DFT results

According to RPBE, Sr₂ZrSnO₆ (Amm2) (at 2 GPa) has a V/N of 14.4 Å^3/atom.